## tetragonal Ga$_{2}$SbAs in No. 122, neutral Vac$_{Ga}$
r2SCAN+rVV10 results
energy to create a vacancy of the most electropositive constituent: 2.65 eV
ΔM$_{tot}$ per vacancy: 0.00 μB

## monoclinic AlGe in No. 14, neutral Vac$_{Al}$
r2SCAN meta-GGA results
energy to create a vacancy of the most electropositive constituent: 2.24 eV
ΔM$_{tot}$ per vacancy: 0.00 μB